First-principles data

At the r2SCAN+rVV10 level, C10H14N2NiO6 (P21, monoclinic) shows an electron band mass of 7.60 m_e.